Calculated properties

Within PBE, the zinc gallium aluminum oxide Zn6GaAl3O12 (Cm, no. 8) is found to have a lattice constant a of 28.05 Å, a lattice constant b of 3.164 Å, a lattice constant c of 5.480 Å, a density of 5.029 g/cm³, a mean distance to the nearest neighbour of 1.949 Å and a β of the conventional cell of 93.73 °.

Within PBE+D3(BJ), Sn2CO2 (I-4m2, no. 119) (remark: without LO-TO splitting) is found to have a highest zone-center phonon of 630 cm⁻¹.

Ta3Te5Se (Cm, no. 8) was studied in PET-OMat-S (machine-learned potential) (remark: without LO-TO splitting), where its highest zone-center phonon equals 226 cm⁻¹.

A 2D form of Mo2S3Se (uniaxial Δa/a0 = -0.75%, with a the shortest lattice vector) was studied in r2SCAN, where its lattice constant a equals 3.193 Å, its lattice constant b equals 5.577 Å, its mean distance to the nearest neighbour equals 2.422 Å, its height between the outermost atoms equals 3.265 Å, its shortest distance from Mo to its first shell of neighbours equals 2.400 Å and its longest distance from Mo to its first shell of neighbours equals 2.534 Å.

intermetallic Ag3Cu9Sn4 (Pm, no. 6) was studied in SevenNet-l3i5 (machine-learned potential), where its volume equals 15.7 Å³ per atom.

NaLiGa2Se4 (C2221) (+0.5% uniaxial strain along [010]) was studied in LDA, where its calculated band gap equals 1.77 eV.

Sb2O3 (P4_2/mcm, no. 132) (lattice parameters set to Y2O3 values) was studied in rSCAN (remark: doubtful), where its density of states within about 0.2 eV of the Fermi level equals 0.081 states/eV per atom.

the yttrium scandium aluminum nitride YSc2Al2N5 (R3m, no. 160) was studied in PBE, where its calculated band gap equals 0.20 eV.

Within r2SCAN, a 2D form of indium gallium sulfide InGaS2 is found to have an electron effective mass of 0.23 electron masses.

Within LDA, VSn2NbS8 (P2/m) is found to have a density of states within about 0.4 eV of the Fermi level of 0.361 states/eV per atom, a spin polarisation near the Fermi level of 36.09 % and a largest spin moment on one atom of 1.097 μB.

K2BrI (P4/mmm, no. 123) was studied in PBE, where its lowest optical phonon at the zone centre (negative if imaginary) equals 34.97 cm⁻¹.

the barium strontium titanium oxide BaSrTi2O6 (Pm, no. 6) was studied in PBEsol (remark: doubtful), where its hole mass (harmonic mean over directions) equals 1.215 m_e.

Within r2SCAN, SnGeO4 (C2/m, no. 12) (remark: doubtful) is found to have a hole mass (harmonic mean over directions) of 2.987 m_e.

intermetallic IrCoAl2 (P4/mmm, no. 123) (uniaxial strain ∥ [001]: +3.6%) was studied in PBEsol, where its volume equals 12.5 Å³ per atom.

Within MACE-MPA-0 (machine-learned potential), GeBiSbTe4 (I-4m2, no. 119) (remark: without LO-TO splitting) is found to have a highest zone-center phonon of 113 cm⁻¹.

Cd2Zn3S4Se (R3m, no. 160) was studied in PBEsol, where its formation energy equals -0.70 eV per atom.